{"formula": "Ni3Si", "sg": "Pm-3m", "case": "As substituting for Ni, 1 in 24", "xc": "r2SCAN+rVV10", "substitution energy [eV]": 1.9}
{"formula": "Na2AgAsS4", "sg": "I-4", "case": "(100) surface, 7.0 Å film", "xc": "TASK", "electron affinity [eV]": 3.5}